According to HSE, a defect pair of In-site Zr and an O interstitial (Zr_In–O_i) in c-indium oxide (charge 0, spin 1/2, on the In site with 6 O at a mean 2.19 Å, about C1 symmetry, nucleus: In with 6 O at 2.09 to 2.22 Å, 3.8 Å from the atom with the most spin) (remark: this charge is never the stable one) has a quadrupole coupling eQVzz/h of ¹¹⁵In of 148 MHz, a field-gradient asymmetry η of 0.79, a net spin on the atom (in its Voronoi cell) of 0.001 electrons, a net s spin on the atom (in its PAW sphere) of -0.002 electrons and a net d spin on the atom (in its PAW sphere) of 0.002 electrons.